Computed values

When FeNdO3 in Pnma, #62 is calculated with DFT-r2SCAN, the lowest optical phonon frequency ω_opt(Γ) is 89 cm⁻¹.

When Sn4FeZn3P16O48 in P2, #3 is calculated with DFT-r2SCAN, the lowest optical phonon frequency ω_opt(Γ) is 38 cm⁻¹ and the highest Γ-point phonon frequency without LO–TO splitting is 1351 cm⁻¹.

We ran r2SCAN+rVV10 on Bi2Ca3Sb in P63/mcm, #193 and found that its lowest optical phonon frequency ω_opt(Γ) is 46 cm⁻¹ and its highest Γ-point phonon frequency without LO–TO splitting is 190 cm⁻¹.

When MoCrLaCaO6 in Pc, #7 is calculated with r2SCAN+U, the lowest optical phonon frequency ω_opt(Γ) is 100 cm⁻¹.

We ran DFT-r2SCAN on U2Y3O10 in C2/m, #12 and found that its lowest optical phonon frequency ω_opt(Γ) is 106 cm⁻¹.